| Formula | Symmetry | System | Theory | Remark | Result |
|---|---|---|---|---|---|
| SnGe3Se2Te2 | R3m | - | N12 | - | directional harmonic mean hole mass ⟨1/m_h*⟩⁻¹ 0.228 m₀ |
| C2W | No. 166 | - | r2SCAN | - | mass density 13.46 g/cm³; mean NN distance 1.881 Å; a-axis length 2.727 Å; c-axis length 11.95 Å; ⟨d⟩ from the C site to its 3 NNs 1.679 Å |
| HfZrIr2Co2In2 | P-4m2 | -0.8% biaxial strain in the (001) plane | v2-sregTM | - | total magnetic moment per atom 0.25 Bohr magnetons per atom |
| Ca3FeNb2O9 | No. 164 | pressure: 6 GPa | HSE06 | - | calculated bandgap energy 0.00 eV |
| LuNaTe2 | No. 156 | ordered P3m1 structure with 38% unlike-atom pairs | mTASK | - | DOS within ~0.4 eV of E_F 0.190 states/eV per atom |
| CuFPbSe | No. 129 | - | PBEsol | - | Debye temperature Θ_D from the average sound velocity 204.5 K |
| Al3Cu10Ni | No. 156 | pressure: 16 GPa | PET-OMat-S (machine-learned potential) | - | mean atomic volume 11.3 Å3/atom |
| Al6CoCu2Ir | No. 156 | - | PET-OMat-S (machine-learned potential) | - | frequency of the lowest Γ-point optical mode (negative values denote imaginary frequencies) 85.89 cm⁻¹ |
| potassium hexafluoroosmate(V) | No. 148 | - | r2SCAN | - | E_f -2.36 eV atom⁻¹ |
| AsFO | No. 9 | +2% equibiaxial strain in (100) | r2SCAN+D3(BJ) | - | directional harmonic mean hole mass ⟨1/m_h*⟩⁻¹ 1.766 m₀; elastic strain energy 1.848 meV/atom; mean in-plane stress (negative in compression) 0.860 GPa |
| Cl2HgSSb2Se | No. 8 | ε_biax = +2% in the (100) plane, all other strains zero | GW (G0W0 from HSE06) | - | calculated direct band gap 2.569 eV |
| GeInP | No. 8 | - | HSE06 | doubtful: it includes the strain energy of another functional's geometry | E_f 0.18 eV atom⁻¹ |
| β-krypton difluoride | No. 136 | pressure: 2 GPa | rVV10 | - | mean atomic volume 18.1 Å3/atom |
| zirconia | No. 62 | - | revTPSS | - | CBM effective mass 0.76 m₀ |
| AuGaTe2 | No. 122 | - | TM | - | E_f -0.10 eV atom⁻¹ |
| cadmium aluminate | No. 111 | - | r2SCAN | - | mean atomic volume 13.1 Å3/atom |
| BeMnTe2 | I-42d | on the lattice of BeZnTe2 | WC | - | maximum spin magnetic moment on a single atom 4.127 μ_B |
| Ba2Cu3NiSi2 | No. 156 | - | PBEsol | without LO-TO splitting | highest Γ-point phonon frequency 340 cm⁻¹ |
| BiNb2O10Ta | No. 8 | pressure: 8 GPa | PET-OMat-S+D3(BJ) (machine-learned potential) | - | mean atomic volume 12.9 Å3/atom |
| Ga8Se3Te5 | No. 6 | ordered Pm structure with 47% unlike-atom pairs | PBEsol+D3(BJ) | doubtful: it includes the strain energy of another functional's geometry | total energy with respect to the Pm configuration with 36% unlike-atom pairs -8.730 meV/atom |
| Al8Ge | No. 139 | - | r2SCAN | - | compression modulus 88 GPa |
| P2S7 | P-1 | - | r2SCAN+D3(BJ) | - | a-axis length 6.009 Å; lattice parameter b 6.480 Å; c-axis length 11.09 Å; mass density 2.228 g/cm³; mean NN distance 2.003 Å |
| Ba2BrInO3 | No. 129 | - | r2SCAN | - | CBM effective mass 0.36 m₀ |
| oxygen | No. 139 | - | HSE06+D3(BJ) | - | mean atomic volume 10.9 Å3/atom |
| Hf2Pd9Pt3Sc2 | No. 12 | - | WC | doubtful: it includes the strain energy of another functional's geometry | E_f -0.97 eV atom⁻¹ |
| Bi2SbZr | No. 36 | - | BEEF-vdW | doubtful: it includes the strain energy of another functional's geometry | E_f -0.19 eV atom⁻¹ |
| Bi3Ga4P | No. 160 | same cell size and shape as Ga4AsBi3 | optB88-vdW | - | DOS within ~0.2 eV of E_F 0.117 states/eV per atom |
| Rh3Y2Zr2 | No. 166 | - | MACE-MPA-0 (machine-learned potential) | - | frequency of the lowest Γ-point optical mode (negative values denote imaginary frequencies) 87.50 cm⁻¹ |
| Au5In | No. 10 | - | r2SCAN+rVV10 | - | DOS within ~0.2 eV of E_F 0.286 states/eV per atom |
| O8Ta2TiV | No. 65 | - | HSE06 | - | maximum spin magnetic moment on a single atom 2.313 μ_B |
| HgMg3S6Zn2 | No. 1 | ordered Cm structure with 40% unlike-atom pairs | evGW@r2SCAN | - | calculated bandgap energy 3.58 eV |
| Al4CoIrNi2 | No. 107 | - | r2SCAN | - | DOS within ~0.2 eV of E_F 0.516 states/eV per atom; VRH shear modulus G 71.97 GPa; E_Hill 192.4 GPa; C11 330.4 GPa; C12 74.54 GPa; C13 185.5 GPa |